DFT results

| compound | symmetry | case | functional | remark | result |
|---|---|---|---|---|---|
| (112̄0)-oriented NiRu₂ surface | P3̄m1 | 3.9 Å slab | PBEsol | - | computed band-gap energy 0.00 eV |
| (112̄0)-oriented L11 silver antimony ditelluride surface | - | 4.3 Å slab | PBE | doubtful: it includes the strain energy of another functional's geometry | surface energy per unit area 0.21 J/m² |
| CuFeMn₂O₆ | R3 | neutral antisite Fe on the Cu sublattice, cell size N_atoms = 40 | WC | doubtful: the moment doesn't fit the electron count, so bands are partly filled on this k-mesh | M_tot per cell 9.606 μB; highest spin moment of any atom 3.679 μB |
| HfZrN2 | P-6m2 | neutral Zr vacancy, 36-atom cell, from the pure elements | LDA | doubtful: it includes the strain energy of another functional's geometry | formation energy 4.89 eV |
| In4PAs3 | Pm | - | PBEsol | - | ΔEf -0.18 eV per atom |
| BaPbSn2O6 | Pmm2 | - | MACE-MPA-0 (machine-learned potential) | - | ΔEf -1.93 eV per atom |
| (0001)-oriented C40 tantalum disilicide surface | P6₄22 | 4.4 Å slab | PBE | doubtful: it includes the strain energy of another functional's geometry | surface energy per unit area 2.17 J/m² |
| Cs2LiGaF6 | P-3m1 | neutral Li interstitial, 30-atom cell | PBEsol | - | maximum host-atom displacement 0.553 Å |
| (010)-oriented Ge₂NiPd surface | P2₁/m | 5.3 Å slab | PBE | - | average nearest-neighbor distance ⟨dNN⟩ 2.373 Å; height difference between the highest and lowest nuclei in the film 3.463 Å; minimum nearest-neighbour distance 2.309 Å |
| MgO₄Zn₃ | Amm2 | - | PBE | - | atomic volume 12.9 Å³/atom |
| C₅GeSi₆ | Cm | - | PET-OMat-S (machine-learned potential) | - | atomic volume 12.3 Å³/atom |
| Bi₂BrISe₂ | Pmn2₁ | - | PET-OMAD-S (machine-learned potential) | - | ΔEf -0.55 eV per atom |
| FPPb₂ | R3̄m | S incorporated on the P sublattice, x_S = 25% | PBEsol | doubtful | density of states N(E) averaged over approximately EF ± 0.4 eV 0.197 states/eV per atom |
| ZnSiN2 | P3m1 | neutral Si vacancy, 36-atom cell, from the pure elements | PBE+D3(BJ) | doubtful: it includes the strain energy of another functional's geometry | formation energy 5.16 eV |
| CoNi3Ge2Si2 | Pm | - | SevenNet-0 (machine-learned potential) | - | ΔEf -0.40 eV per atom |
| BiS₄Ta | Cm | two-dimensional crystal, 4L | r²SCAN | doubtful | density of states N(E) averaged over approximately EF ± 0.2 eV 0.225 states/eV per atom |
| Ga5P2As3 | Imm2 | - | PBEsol+D3 | - | hole conductivity effective mass (directional harmonic mean) 0.139 mₑ |
| GeO₈Si₃ | Cmmm | N incorporated on the O sublattice (site 3 of 3), x_N = 6.25% | r²SCAN | - | M_tot per cell 1 μB; highest spin moment of any atom 0.610 μB |
| GaIn₃Se₃Te | P3m1 | - | r2SCAN+D3(BJ) | - | length of lattice vector a 8.062 Å; c-axis lattice parameter 16.96 Å |
| VReSe4 | - | sheet | MS2 | doubtful: it includes the strain energy of another functional's geometry | ΔEf -0.58 eV per atom |
| Ru (elemental ruthenium) | - | (0001)-oriented surface, 10.7 Å slab | r²SCAN | - | density of states N(E) averaged over approximately EF ± 0.2 eV 1.153 states/eV per atom |
| BaSi (barium monosilicide) | Cmcm | (001)-oriented surface, 22.5 Å slab | LDA | - | surface energy per unit area 0.74 J/m² |
| NbP (niobium monophosphide) | I4₁md | (110)-oriented surface, 8.2 Å slab | PBE | doubtful: it includes the strain energy of another functional's geometry | surface energy per unit area 2.13 J/m² |
| RuCu2Al6 | P-3m1 | neutral Ru vacancy, 36-atom cell | PBE | - | density of states N(E) averaged over approximately EF ± 0.4 eV 0.369 states/eV per atom |